DFT results

crystal & symmetry & case & functional & remark & result \\
\hline
RaSrMgMoO$_6$ & F-43m & on the lattice of BaSrMgMoO6 & r2SCAN+D3(BJ) & - & lowest optical phonon frequency at Γ (imaginary shown as negative) 55.62 cm^-1; mean electronic dielectric constant ε$_∞$ 4.521; long-wavelength refractive index n$_∞$ averaged over polarisation directions 2.126; birefringence n$_∥$ − n$_⊥$ relative to the optic axis 0.000 \\
RhCuAl$_4$ & P4/mcc & - & DFT (r2SCAN) & - & lowest optical phonon frequency at Γ (imaginary shown as negative) 90.86 cm^-1 \\
Cs$_2$Pd$_2$PtSe$_4$ & Fmmm & -0.75% biaxial strain in the (010) plane & DFT (r2SCAN) & - & lowest optical phonon frequency at Γ (imaginary shown as negative) 45.38 cm^-1; mean electronic dielectric constant ε$_∞$ 6.481; long-wavelength refractive index n$_∞$ averaged over polarisation directions 2.546 \\
CsCaSbCl$_6$ & P312 & - & DFT (PBEsol) & - & lowest optical phonon frequency at Γ (imaginary shown as negative) 29.69 cm^-1; mean electronic dielectric constant ε$_∞$ 2.897; long-wavelength refractive index n$_∞$ averaged over polarisation directions 1.702; birefringence n$_∥$ − n$_⊥$ relative to the optic axis -0.117 \\
AgCuGa2O4 & P-6m2 & -3.6% biaxial strain in the (0001) plane, other dimensions held & DFT (PBEsol) & - & lowest optical phonon frequency at Γ (imaginary shown as negative) 37.70 cm^-1 \\
GaAl$_5$P$_3$As$_3$ & P3m1 & - & DFT (r2SCAN) & - & lowest optical phonon frequency at Γ (imaginary shown as negative) 48.45 cm^-1; lattice thermal conductivity (κ$_{xx}$ + κ$_{yy}$ + κ$_{zz}$)/3 at room temperature 43.45 W/m-K; κ$_L$ (⊥ c, 300 K) 52.98 W/m-K; mean phonon thermal conductivity κ$_{ph}$ at room temperature, excluding phonon-isotope scattering 43.82 W/m-K \\
Mg$_2$CdSc$_6$Hg$_3$ & Cmmm & - & DFT (r2SCAN) & - & lowest optical phonon frequency at Γ (imaginary shown as negative) 32.62 cm^-1 \\
MgNbCu4 & F-43m & - & DFT (PBEsol) & - & lowest optical phonon frequency at Γ (imaginary shown as negative) 97.62 cm^-1 \\
Ti$_2$Pt$_2$NiCuAl$_2$ & P-4m2 & -2% uniaxial strain along [001] & DFT (r2SCAN) & - & lowest optical phonon frequency at Γ (imaginary shown as negative) -27.07 cm^-1 \\
CdHg$_3$ZnSe$_5$ & Imm2 & at 2 GPa & Stillinger-Weber (force field) & - & lowest optical phonon frequency at Γ (imaginary shown as negative) 35.85 cm^-1 \\
BaPdSn2 & R-3m & - & GAM & - & lowest optical phonon frequency at Γ (imaginary shown as negative) 54.75 cm^-1 \\
CdHgZn$_2$S$_4$ & Cm & - & Stillinger-Weber (force field) & - & lowest optical phonon frequency at Γ (imaginary shown as negative) 71.86 cm^-1 \\
LiCo$_2$P$_2$ & I4/mmm & on the lattice of MgCo2P2 & DFT (r2SCAN) & - & lowest optical phonon frequency at Γ (imaginary shown as negative) 218.7 cm^-1 \\
CoAuAg$_2$ & R3m & - & DFT (PBEsol) & - & lowest optical phonon frequency at Γ (imaginary shown as negative) 52.77 cm^-1 \\
NaLiBe$_2$Sb$_2$ & P-3m1 & +3.6% uniaxial strain along [11-20] & DFT (PBEsol) & - & lowest optical phonon frequency at Γ (imaginary shown as negative) 49.79 cm^-1 \\
Al$_2$TeS$_4$ & C2/m & on the lattice of Ga2TeS4 & PET-MAD-S 1.6+D3(BJ) (machine-learned potential) & - & lowest optical phonon frequency at Γ (imaginary shown as negative) 47.01 cm^-1 \\
KLiCdTe2 & P3m1 & - & DFT (PBEsol) & - & lowest optical phonon frequency at Γ (imaginary shown as negative) 44.97 cm^-1 \\
Sc$_5$CuS$_8$ & F-43m & - & PET-OMAD-S+D3(BJ) (machine-learned potential) & - & lowest optical phonon frequency at Γ (imaginary shown as negative) 86.98 cm^-1; lattice thermal conductivity (κ$_{xx}$ + κ$_{yy}$ + κ$_{zz}$)/3 at room temperature 2.798 W/m-K; mean phonon thermal conductivity κ$_{ph}$ at room temperature, excluding phonon-isotope scattering 2.802 W/m-K \\
Sn$_3$AsO$_4$F$_3$ & R3 & - & SevenNet-l3i5 (machine-learned potential) & - & lowest optical phonon frequency at Γ (imaginary shown as negative) 39.34 cm^-1 \\
In$_2$S$_3$ & R-3c & +3% shear strain between [0001] and [1-100] & DFT (r2SCAN) & - & lowest optical phonon frequency at Γ (imaginary shown as negative) 64.12 cm^-1 \\
ZrTiSe$_4$ & P2/m & +3% biaxial strain in the (100) plane, other dimensions held & r2SCAN+D3(BJ) & - & lowest optical phonon frequency at Γ (imaginary shown as negative) -52.10 cm^-1 \\
Ba3La & Cmmm & - & DFT (PBEsol) & doubtful: it relaxed to a cell whose proportions differ from the given one's by over 8% & lowest optical phonon frequency at Γ (imaginary shown as negative) 32.45 cm^-1 \\
SrCa3Ge2O8 & Pm & - & rigid-ion Morse (force field) & - & lowest optical phonon frequency at Γ (imaginary shown as negative) 29.49 cm^-1 \\
NbTa$_2$W$_3$ & P4/mmm & - & DFT (PBEsol) & - & lowest optical phonon frequency at Γ (imaginary shown as negative) 70.86 cm^-1; phonon-limited in-plane resistivity ρ$_{ab}$ at room temperature 5.128 μΩ cm; ρ$_c$ (phonon-limited, 300 K) 6.090 μΩ cm; electron-phonon coupling constant λ 0.337; electronic mean free path at room temperature 14.05 nm \\